First-principles data

DFT-r2SCAN gives Y3ScO6 (Ia-3) a r2SCAN-calculated ε_inf of 3.89.
DFT-r2SCAN gives Li3GaSiO5 (Pna21) a r2SCAN-calculated ε_inf of 2.76.
DFT-r2SCAN predicts that Ag2InAlSe4 (I-4) has a r2SCAN-calculated ε_inf of 6.98.
DFT-r2SCAN predicts that Ag2MgSiTe4 (I-4) has a r2SCAN-calculated ε_inf of 7.89.
DFT-r2SCAN predicts that Ca2Pd3O8 (C2/m) has a r2SCAN-calculated ε_inf of 6.24.
DFT-r2SCAN gives Cu2CdSiTe2Se2 (Fmm2) a r2SCAN-calculated ε_inf of 9.75.
DFT-r2SCAN predicts that HgCdTeS (I212121) has a r2SCAN-calculated ε_inf of 9.20.
DFT-r2SCAN gives karrooite (magnesium dititanate) (Cmcm) a r2SCAN-calculated ε_inf of 4.67.